Simulation summary

r2SCAN meta-GGA run on Ca2TiIr3 [P63/mmc] finished: lattice constant a = 5.606 Å, lattice constant c = 7.969 Å
r2SCAN meta-GGA run on Ta2WMoN4 [P2/m] finished: lattice constant a = 4.923 Å, lattice constant b = 2.908 Å, lattice constant c = 5.793 Å
r2SCAN meta-GGA run on Y3PdIn2Al3 [P31m] finished: lattice constant a = 7.169 Å, lattice constant c = 4.431 Å
r2SCAN meta-GGA run on wurtzstannite Cu2HgGeS4, In-for-Ge substitution (In_Ge), 1 out of 4 finished: lattice constant a = 7.723 Å, lattice constant b = 6.599 Å, lattice constant c = 6.359 Å, mean distance from the doped site to its 4 nearest neighbours = 2.456 Å, change in volume per atom = 1.780 %